Simulation summary

formula; space group; case; lab value; method; remark; computed band gap [eV]
Mo1 Se3 Te1 W1; P3m1; -; -; GW (G0W0@LDA); doubtful; 0.6
α-tin monosulfide; Pnma; +2.4% biaxial strain parallel to (100); unstrained SnS (Pnma): band gap 1.06 eV (single crystal, 300 K, indirect, XPS and IPES); GW (G0W0@PBE); -; 1.5
HfS2; -; sheet; -; PBEsol; -; 1.1
Cl1 Mg2 P1; R3m; +1.2% biaxial strain parallel to (0001); -; HSE06@PBE; -; 1.0
C1 Ge1 O8 Si2; P3; -; -; PBEsol+D3(BJ); -; 4.0
Cr1 O6 W1; P21/m; -; -; rev-vdW-DF2; -; 1.0
Ta2CrC3; Immm; -2% biaxial strain in the (001) plane; -; PBE; -; 0.0
Ge2 N4 Sb1 Tl1; I-4; in the unit cell of TlYGe2N4; -; PBE; -; 0.0
Mn1 N1 V1; I41md; -; -; PBE; doubtful; 0.0
Ga1 In1 O3; R-3; ε = +1.6% along [0001], all other strain components zero; unstrained Ga1 In1 O3 (β-Ga2O3 type, C2/m): band gap 3.3 eV (approximate); TASK; -; 3.2
Al1 Ga1 N2; Pmn21; -3% biaxial strain parallel to (100); -; PBE0@PBE; -; 5.2
cubic double perovskite Sr2CdWO6; Fm-3m; at 2 GPa; -; HSE06@PBE; -; 4.8